First-principles data

crystal; case; theory; remark; result
amorphous SiO2 with 4.1 OH per nm²; band of the Si-O stretch of OH bonded to Hf and Si (one mode per cell) at the reacting site before the step O-H* + O-HfCl3* → (O)2HfCl2* + HCl (earlier: HfCl4 binds at O-H and loses Cl as HCl), 1.5 nm² cell; DFT-PBEsol; one small patch, and a learned potential made the glass; ⟨d⟩ of the stretching bonds 1.688 Å
hydroxylated (0001) surface of α-Al₂O₃ at a bridging OH coverage of 15.3 nm⁻²; "band of the symmetric Mo-F stretch of F bonded to Mo (mixed with the Al-O stretch of OH bonded to two Al; bend of OH bonded to two Al; one mode per cell) at the reacting site after the step O-H* + MoF6 → O-MoF5* + HF, 1.4 nm² cell"; r²SCAN+rVV10; the product may have lower forms; "⟨d⟩ of the stretching bonds 1.865 Å; longitudinal Cartesian force constant between the bonded atoms 21.5 eV/Å²; relative contribution of the named vibration to the band 27 %"
(0001) surface of β-Si₃N₄ bearing 6.0 NH₂ and 6.0 NH per square nanometer; "band of the symmetric N-C stretch of CH3 bonded to N (mixed with the rock of CH3 bonded to N; one mode per cell) at the reacting site after the step N-H* + SiMe2(NMe2)2 → N-SiMe2(NMe2)* + HNMe2, 1.5 nm² cell"; DFT-PBEsol; the product may have lower forms; ⟨d⟩ of the stretching bonds 1.448 Å
Si(100)-(2×1):H with one H bonded to each Si of every dimer; band of the Si-H stretch of SiH bonded to three Si (one mode per cell) at the reacting site before the step Si-H* + HfCl4 → Si-HfCl3* + HCl, 1.2 nm² cell; r²SCAN+rVV10; -; "⟨d⟩ of the stretching bonds 1.493 Å; longitudinal Cartesian force constant between the bonded atoms 16.1 eV/Å²"
hydroxylated hexagonal La₂O₃(0001) surface with 10.0 OH/nm²; "band of the O-H stretch of OH bonded to two La (mixed with the O-H stretch of OH bonded to three La; one mode per cell), 1.2 nm² cell"; DFT-PBEsol; one of several forms of this termination; ⟨d⟩ of the stretching bonds 0.973 Å
hydroxylated monoclinic HfO2(-111), with 2.3 terminal OH and 2.3 bridging OH per nm²; band of the antisymmetric C-H stretch of CH3 bonded to O (6 modes per cell) at the reacting site after the step O-H* + Hf(OMe)4 → O-Hf(OMe)3* + MeOH, 1.3 nm² cell; rev-vdW-DF2; the product may have lower forms; ⟨d⟩ of the stretching bonds 1.103 Å
Ge(110) covered with hydrogen except at the reacting site; band of the Ge-H stretch of GeH bonded to three Ge (one mode per cell) at the reacting site before the step AsH3(g) → AsH2* + H* (at two bonded surface atoms (bare Ge and bare Ge)), 1.4 nm² cell; DFT-PBEsol; -; ⟨d⟩ of the stretching bonds 1.558 Å
clean AlN(10-10); band of the N-H stretch of NH bonded to three Al (one mode per cell) at the reacting site after the step N2H4(g) → N2H3* + H* (at two bonded surface atoms (bare Al and bare N)), 1.2 nm² cell; rev-vdW-DF2; the product may have lower forms; ⟨d⟩ of the stretching bonds 1.032 Å